Computed values

formula	symmetry	system	method	remark	result
ordered Hf<sub>0.5</sub>Zr<sub>0.5</sub>O<sub>2</sub>	P-1	point defect Pd<sub>Zr</sub>, ordered alloy, chemical potentials referenced to the elemental phases	r2SCAN with HSE06 band edges	not checked against measurements	midgap formation energy 10.63 eV; most stable charge state with the Fermi level at midgap -2 e
rhombohedral antimony telluride	R-3m	point defect Sr<sub>Sb</sub>, chemical potentials referenced to the elemental phases	r2SCAN+rVV10 with HSE06 band edges	an unsure finite-size correction; not checked against measurements	midgap formation energy -3.30 eV; most stable charge state with the Fermi level at midgap -1 e
ordered In<sub>0.5</sub>Al<sub>0.5</sub>P	P-4m2	point defect Ag<sub>i</sub>, chemical potentials referenced to the elemental phases	HSE06 hybrid DFT	a lower state may be missing; not checked against measurements	midgap formation energy 1.70 eV; most stable charge state with the Fermi level at midgap 1 e; formation energy at the VBM for charge state +1 0.57 eV; formation energy at the VBM for charge state -1 4.91 eV
rhombohedral bismuth selenide	-	point defect O<sub>i</sub>, chemical potentials referenced to the elemental phases	r2SCAN+rVV10 with HSE06 band edges	a lower state may be missing; not checked against measurements	midgap formation energy -0.19 eV; most stable charge state with the Fermi level at midgap 0.00 e
rhombohedral barium titanate	-	point defect Ru<sub>Ti</sub>, chemical potentials referenced to the elemental phases	r2SCAN with HSE06 band edges	not checked against measurements	midgap formation energy 6.64 eV; most stable charge state with the Fermi level at midgap 1 e
ordered In<sub>0.25</sub>Al<sub>0.75</sub>P	P-43m	point defect Ce<sub>In</sub>, ordered alloy, chemical potentials referenced to the elemental phases	HSE06 hybrid DFT	a hybrid suits this metal reservoir poorly; not checked against measurements	midgap formation energy -1.06 eV; most stable charge state with the Fermi level at midgap 0.00 e; formation energy at the VBM for charge state +1 -1.07 eV; formation energy at the VBM for charge state 0 -1.06 eV
ordered inverse spinel zinc orthostannate	P4<sub>1</sub>22	point defect In<sub>Sn</sub>, chemical potentials referenced to the elemental phases	HSE06 hybrid DFT	not checked against measurements	midgap formation energy 1.79 eV; most stable charge state with the Fermi level at midgap -1 e; formation energy at the VBM for charge state +1 2.01 eV; formation energy at the VBM for charge state -1 3.45 eV
CuAu-ordered Ga<sub>0.5</sub>Al<sub>0.5</sub>As	P-4m2	point defect Ni<sub>Al</sub>, ordered alloy, chemical potentials referenced to the elemental phases	rev-vdW-DF2 with HSE06 band edges	not checked against measurements	midgap formation energy 1.94 eV; most stable charge state with the Fermi level at midgap -1 e
Al2SbAs	P-4m2	Sn on Al's site, an ordered alloy, with the pure elements as reservoirs	rev-vdW-DF2 with HSE06 band edges	not checked against measurements	midgap formation energy 0.92 eV; most stable charge state with the Fermi level at midgap 1 e
antiferroelectric lead zirconate	-	point defect Ag<sub>Zr</sub>, chemical potentials referenced to the elemental phases	rev-vdW-DF2 with HSE06 band edges	not checked against measurements	midgap formation energy 9.19 eV; most stable charge state with the Fermi level at midgap -3 e
Mg3CdTe4	P-43m	Ta on Cd's site, an ordered alloy, with the pure elements as reservoirs	rev-vdW-DF2 with HSE06 band edges	not checked against measurements	midgap formation energy 3.10 eV; most stable charge state with the Fermi level at midgap 1 e
orthorhombic molybdenum trioxide	-	point defect Se<sub>O</sub>, Wyckoff position 4c, 1-fold coordinated by Mo, mean distance 1.67 Å, elemental reservoirs	HSE06 hybrid DFT	not checked against measurements	midgap formation energy 2.40 eV; most stable charge state with the Fermi level at midgap 3 e; formation energy at the VBM for charge state +4 -4.48 eV; formation energy at the VBM for charge state +3 -2.88 eV; formation energy at the VBM for charge state +2 -0.88 eV
cadmium telluride	-	point defect Pt<sub>i</sub>, chemical potentials referenced to the elemental phases	r2SCAN+rVV10 with HSE06 band edges	a lower state may be missing; not checked against measurements	midgap formation energy 1.51 eV; most stable charge state with the Fermi level at midgap 0.00 e
ferroelectric lithium tantalate	R3c	point defect C<sub>i</sub>, best-case growth conditions for incorporation, μ_C = 0 eV with the elemental standard state as zero	r2SCAN with HSE06 band edges	a lower state may be missing; not checked against measurements	midgap formation energy 0.82 eV
ordered Ga<sub>0.25</sub>Al<sub>0.75</sub>P	P-43m	point defect As<sub>i</sub>, ordered alloy, chemical potentials referenced to the elemental phases	r2SCAN with HSE06 band edges	a lower state may be missing; not checked against measurements	midgap formation energy 3.73 eV; most stable charge state with the Fermi level at midgap 1 e
cubic ceria	-	point defect Cr<sub>Ce</sub>, chemical potentials referenced to the elemental phases	rev-vdW-DF2 with HSE06 band edges	not checked against measurements	midgap formation energy 6.31 eV; most stable charge state with the Fermi level at midgap 2 e